Computed values

Task: estimate the r2SCAN result for BaF₂ (Fm-3m, cubic) (fluorite-type structure, in shear on (111) along [11-2], other stresses relaxed) (remark: past the first instability in r2SCAN).
Answer: F–F distance for the most elongated F–F neighbor pair under 28% shear strain 3.351 Å, F–F distance for the most elongated F–F neighbor pair under 31.5% shear strain 3.373 Å and F–F distance for the most elongated F–F neighbor pair under 35% shear strain 3.437 Å

Q: What does rev-vdW-DF2 give for Mo(PhEt) adsorbed on Mo(321) precovered with 13.2 O per nm² (1.67 nm² cell, PhEt: ethylbenzene) (remark: this method missed its lab check on clean surfaces; the layer has a lower arrangement that the search missed)?
A: The formation energy with Mo(s), CH₄(g) and H₂(g) as reference states is 5.53 eV.

Q: What does r2SCAN give for ZrO₂ (P2₁/c, monoclinic) (baddeleyite structure, axes a < b < c, β = 99°, in tension along [001], other stresses relaxed) (remark: past the peak, where the crystal may have given way)?
A: The elastic strain energy per atom under a tensile strain of 8.4% is 54.7 meV atom⁻¹.

Task: estimate the PBEsol on r2SCAN+rVV10 geometries result for ferroelectric orthorhombic (Pca2_1) Hf₀.₅Zr₀.₅O₂(001) sandwiched between RuAl(110) electrodes under short-circuit conditions (8 cation planes thick, ordered alloy, CsCl-type RuAl strained to fit the film, abrupt single-domain model, polarization counted from cubic fluorite, with 1 O added for each outermost cation at its top interface, polarized away from the top interface) (remark: not checked against measurements; an electrode reconstructed).
Answer: top-interface CBO shift from the stoichiometric-interface value 0.04 eV

Q: What does r2SCAN give for a vacancy of Zr next to interstitial H in ZrSiO4 (I41/amd) (charge -3)?
A: The Bader partial charge q on one oxygen atom lying 1.5 Å from the defect center is -1.50 e, the average Bader charge of 2 O atoms 2.2 Å from the defect center is -1.47 e, the Bader partial charge q on one oxygen atom lying 2.4 Å from the defect center is -1.47 e, the average Bader charge of 2 O atoms 2.5 Å from the defect center is -1.45 e, the Bader partial charge q on one oxygen atom lying 2.8 Å from the defect center is -1.44 e and the Bader partial charge q on one silicon atom lying 2.8 Å from the defect center is 3.19 e.

Q: What does LDA give for polar orthorhombic (Pca21) Hf0.5Zr0.5O2 with Se on 3.12% of the anion sites (stress-free, one quasi-random Hf16Zr16O62Se2 cell, uniform polarization reversal with oxygen crossing the cation planes, through Pbcm) (remark: the same calculation in r2SCAN+rVV10 missed its lab check; real films switch at far lower fields)?
A: The intrinsic coercive field from max. dE/dP along the path, forward switching is 12.6 MV/cm and the intrinsic Ec from the steepest slope of the path (backward) is 13.7 MV/cm.

Task: estimate the harmonic transition-state theory on optB88-vdW//rev-vdW-DF2 result for the reaction Al(C2H5)3F* → Al(C2H5)2F* + C2H5* on Al/Ru-terminated RuAl(110) (remark: the same calculation in rev-vdW-DF2 missed its lab check on barriers).
Answer: log10(k_rev/s⁻¹) at 300 °C, per site at unit coverages 7.3

Task: estimate the r2SCAN result for Er on Al's site in zinc-blende AlP (F-43m) (remark: this charge state isn't settled).
Answer: shortest Er–P bond length, q = +1 2.62 Å and erbium displacement from the lattice site in the +1 charge state 0.48 Å